Calculated properties

MACE-MPA-0 (machine-learned potential) run on Ca2AlBiO6 (space group R3) finished: atomic volume = 13.2 Å³/atom
HSE06 run on La2NbAsO8 (space group I-4m2) finished: computed minimum direct band gap = 6.068 eV
r2SCAN run on Co₂ZrLaGe₂ (space group P3̄m1) finished: atomic volume = 18.4 Å³/atom
r2SCAN run on CsNaZnO2 (space group C2/c) finished: static dielectric constant κ = 10.8
SOGGA11 run on BiIn₂Ni₄Ti₄Sb (space group I4̄), under biaxial strain of -1.5% in the (001) plane, other dimensions fixed finished: energy relative to the unstrained structure = 7.851 meV atom⁻¹, half-trace of the in-plane stress tensor (compression negative) = -4.085 GPa
r²SCAN+SOC run on AgAu₂Cu₂ (space group C2/c) finished: DOS within ~0.2 eV of EF = 0.265 states/eV per atom
PBEsol run on PtSnO₄ (space group Fdd2) finished: hole effective mass mh* harmonically averaged over directions = 2.428 m_e, Voigt–Reuss–Hill shear modulus = 75.44 GPa, polycrystalline Young's modulus (Hill) = 176.8 GPa, Γ-point frequency of the computational cell's topmost phonon branch = 765.6 cm⁻¹, enthalpy of mixing ΔH_mix from the Pnnm end members PtO₂ and SnO₂ = 26.69 meV atom⁻¹, polycrystalline Poisson's ratio ν (Hill average) = 0.172
r²SCAN+SOC run on CsYCdCl6 (space group P312) (remark: doubtful) finished: hole effective mass mh* harmonically averaged over directions = 5.830 m_e
PBEsol run on Bi₂Sb₄O₈Te (space group P1̄) finished: bulk modulus = 20 GPa
PBEsol run on NiRhZr₆ (space group Pm3̄), using the Nb₆RhNi cell parameters finished: e-ph coupling constant = 0.873, electron mean free path λ (300 K) = 2.115 nm
AFQMC run on SnMg₃SrN₄ (space group Cm) finished: E_coh = 3.994 eV per atom
r²SCAN+D3(BJ) run on GaAu₂CaGe (space group I4mm) finished: formation energy from the elements = -0.53 eV per atom